First-principles data

low quartz (silicon(IV) oxide), Hf–S defect pair (Hf_Si–S_O) by r2SCAN meta-GGA (remark: some electrons of Hf_Si–S_O(-2) may be the host's own; the host may rearrange around Hf_Si–S_O(-2)) => transition level (−2/0) above Ev 6.24 eV
rhombohedral HgIn4P4S (11-20) (R3m, rhombohedral), outermost layer HgIn4P4S, subsurface HgIn4P4S, from the bulk band edges by r2SCAN+rVV10 => electron affinity χ 4.72 eV